formula & space group & case & method & remark & result \\
\hline
AuAl2 & Fm-3m & dissolved Sc, rich limits set by the pure elements or spontaneous vacancies, ignoring other compounds & optB86b-vdW on r2SCAN geometries & the same calculation in r2SCAN missed its lab check & equilibrium activation energy of diffusion by Al vacancies, from its most stable site (Au-rich) 1.89 eV; equilibrium activation energy of diffusion by Al vacancies, from its most stable site (Al-rich) 2.55 eV \\
PtAl2 & Fm-3m & dissolved La, rich limits set by the pure elements or spontaneous vacancies, ignoring other compounds & optB86b-vdW on r2SCAN geometries & the same calculation in r2SCAN missed its lab check; may not be converged with the cell's size; this route is in doubt & equilibrium activation energy of diffusion by Al vacancies, from its most stable site (Pt-rich) 1.09 eV; equilibrium activation energy of diffusion by Al vacancies, from its most stable site (Al-rich) 2.81 eV \\